First-principles data

Formula; System; Theory; Remark; ΔH_rxn at 298 K [kJ mol⁻¹]
gas-phase oxidative addition RhCp + HBr → RhHCpBr; -; PW6B95-D3(BJ)//ωB97X-D3(BJ); the same calculation in ωB97M-V missed its lab check on transition metals' reaction enthalpies; -201.4
gas-phase silylation reaction Ti(N(CH3)2)4 + SiH2Cl2 → Ti(N(CH3)2)3(SiHCl2) + HN(CH3)2; -; r2SCAN-D4//ωB97X-D3(BJ); not checked against measurements; 58.7
gas-phase ligand exchange InF3 + Si(CH3)3(N(CH3)2) → In(N(CH3)2)F2 + SiF(CH3)3; -; CCSD(T)//ωB97X-D3(BJ); not checked against measurements; -76.1
the gas-phase abstraction SiH(CH3)3 + CF3 → SiH(CH2)(CH3)2 + CHF3; -; CCSD(T)//ωB97X-D3(BJ); -; -24.5
homogeneous gas reaction in which HfH2F2 and SiH4 swap ligands to yield HfH3F and SiH3F; -; PBE0-D3(BJ)//ωB97X-D3(BJ); not checked against measurements; 122.5
gas-phase reaction Al(CH3CH(CH3)O)(CH3)2 + SiCl(OSiH3)3 → Al(CH3CH(CH3)O)(CH3)Cl + Si(CH3)(OSiH3)3; "second reactant: a molecular model of a chloride; surface modeled: silica"; CCSD(T)//ωB97X-D3(BJ); "not checked against measurements; the pair has a much lower bound form, so the molecule may stay on the site instead"; -74.8
gas-phase conversion of Ti(CH3)Cl3 to Ti(SiHCl2)(CH3)Cl2 via silylation by SiH2Cl2 with release of HCl; -; r2SCAN-D4//ωB97X-D3(BJ); not checked against measurements; 189.8
homogeneous gas reaction in which Ta(CH3)Cl4 and Al(CH3)3 swap ligands to yield Ta(CH3)2Cl3 and Al(CH3)2Cl; -; r2SCAN-D4//ωB97X-D3(BJ); not checked against measurements; -31.6